{"compound": "trigonal In2Al4As5Bi", "space_group": "P3m1", "system": "(0001) in-plane biaxial strain of -2.25%", "method": "HSE06", "unit-cell parameter a [Å]": 4.084, "c lattice constant [Å]": 20.91, "density [g/cm3]": 5.065, "average nearest-neighbor distance [Å]": 2.496, "min. Bi–1NN distance [Å]": 2.622, "maximum first-shell Bi–neighbour separation r_max [Å]": 2.720}